DFT results

With BLYP, we obtain for Pb3Ti2SnO9 (space group Cm) (-3% uniaxial strain along [001]) a calculated electronic band gap of 2.13 eV. Calculations on SnSi3C4 (space group P3m1) with GW (G0W0 from PBE) yield a calculated electronic band gap of 1.77 eV. With r2SCAN, we obtain for rhombohedral Ni<sub>3</sub>Au<sub>3</sub>Sn<sub>2</sub> (space group R-3m) (+0.75% biaxial strain parallel to (11-20)) a volume per atom of 16.3 Å³/atom. With rSCAN, we obtain for tetragonal lutetium tantalate (space group P-4m2) a calculated electronic band gap of 2.43 eV. With PBE, we obtain for HfZr2TaSi4 (space group Pmm2) a near-Fermi-level density of states (DOS, window half-width ≈ 0.2 eV) of 0.475 states/eV per atom. With rev-vdW-DF2, we obtain for rhombohedral SnSi<sub>6</sub>C<sub>5</sub>Ge<sub>2</sub> (space group R3m) a volume per atom of 14.3 Å³/atom. With PBE, we obtain for orthorhombic Sr<sub>2</sub>SeCl<sub>2</sub> (space group Ibam) (remark: doubtful) a reciprocal of the direction-averaged inverse hole effective mass of 4.610 m0. With PBE+D3(BJ), we obtain for trigonal In<sub>4</sub>Se<sub>3</sub>S (space group P3m1) (uniaxial strain ε = -1% along [1-100]) a unit-cell parameter a of 3.960 Å, a unit cell dimension c of 16.46 Å, a D<sub>calc</sub> of 5.375 g/cc, a nearest-neighbor distance averaged over all atoms of 2.618 Å, a shortest S–neighbor distance in the first coordination shell of 2.551 Å and a maximum first-shell S–neighbour separation r<sub>max</sub> of 2.557 Å. Calculations on tetragonal molybdenum monoboride (-0.8% biaxial strain parallel to (001)) with PET-OMAD-S (machine-learned potential) yield a strain energy E<sub>s</sub> of 2.134 meV per atom and an average in-plane stress (tensile positive) of -4.258 GPa. With PBEsol, we obtain for rhombohedral Sc<sub>3</sub>In<sub>2</sub>N<sub>5</sub> (space group R-3m) (2 GPa) a reciprocal of the direction-averaged inverse hole effective mass of 0.398 m0. With RPBE, we obtain for monoclinic HfNbTi<sub>2</sub>O<sub>8</sub> (space group Pm) (remark: doubtful) a near-Fermi-level density of states (DOS, window half-width ≈ 0.4 eV) of 0.325 states/eV per atom and a spin polarization near E<sub>F</sub> of 44.52 %. With PBEsol, we obtain for rhombohedral InGaPAs (space group R3m) (+1% biaxial strain parallel to (0001)) a strain component in the direction normal to (0001) of -0.531 %. Calculations on tetragonal CsNaTe (space group P4/nmm) (at the lattice parameters of CsNaSe) with PBE0@PBE yield a calculated electronic band gap of 3.81 eV. With PBEsol, we obtain for monoclinic Ga<sub>4</sub>SeS<sub>3</sub> (space group Pm) a reciprocal of the direction-averaged inverse hole effective mass of 0.535 m0. Calculations on orthorhombic KLaTi<sub>2</sub>O<sub>6</sub> (space group Amm2) (sheared by +2.25% between the [100] and [001] axes) with PBEsol+U (remark: doubtful) yield a reciprocal of the direction-averaged inverse hole effective mass of 1.237 m0. With PBEsol, we obtain for cubic Li<sub>2</sub>PdIn (space group F-43m) (uniaxial strain ε = +0.75% along [111]) a unit-cell parameter a of 6.312 Å, a D<sub>calc</sub> of 6.209 g/cc, a nearest-neighbor distance averaged over all atoms of 2.726 Å, a shortest Pd–neighbor distance in the first coordination shell of 2.725 Å, a maximum first-shell Pd–neighbour separation r<sub>max</sub> of 2.757 Å and a mean ε<sub>trans</sub> of -0.199 %.